DFT results

Ce2 Ir9 La1 (space group R3m) was studied in SCAN (remark: doubtful: it includes the strain energy of another functional's geometry), where its formation energy equals -0.65 eV/atom.

Within r²SCAN+D3(BJ), Al1 Ga1 N4 Sc1 Y1 (space group Pm) (remark: doubtful: it includes the strain energy of another functional's geometry) is found to have a formation energy of -1.44 eV/atom.

Within PBE, Ni1 Sb2 Sn1 (space group R3m) is found to have a formation energy of 0.18 eV/atom.

Experimentally, Li4SiO4 (P21/m) has a formation enthalpy of -543.2 kcal/mol (single crystal, 298 K). lithium orthosilicate (space group Cmcm) was studied in LAK, where its formation energy equals -2.59 eV/atom.

Cl1 Cs6 I1 O2 (space group P-6m2) was studied in SevenNet-l3i5 (machine-learned potential), where its formation energy equals -1.33 eV/atom.

Within SevenNet-0 (machine-learned potential), In2SnSiO7 (space group Cm) is found to have a formation energy of -1.90 eV/atom.

Within PBE+D3, BaSrSi4 (space group C2221) (remark: doubtful: it includes the strain energy of another functional's geometry) is found to have a formation energy of -0.36 eV/atom.

In16 S1 Se11 (space group Pm) was studied in LDA, where its formation energy equals -0.41 eV/atom.